Computed values

Q: What does r2SCAN give for the Σ3 (110) twist grain boundary in bcc Mo (pulled along its normal at 0 K with the lateral lattice held, 39-site bicrystal 2.7 Å across at its narrowest with boundaries 15 Å apart, 450 eV cutoff, strain counted from the clean bicrystal's length) (remark: not fully relaxed)?
A: The largest interstitial hole radius at 21% strain, measured to the nearest atom centre is 2.6 Å and the max. lateral slip, neighbouring atoms, 21% strain is 0.3 Å.